DFT results

Calculations on hexagonal BaAuGe (#194) with r2SCAN yield an enthalpy of formation of -0.7 eV/atom.
With HSE06, we obtain for orthorhombic MgNiIr5CdB2 (#65) an enthalpy of formation of -0.4 eV/atom.